Calculated properties

* Co2FeS4 in #74: r2SCAN formation energy -0.5 eV/atom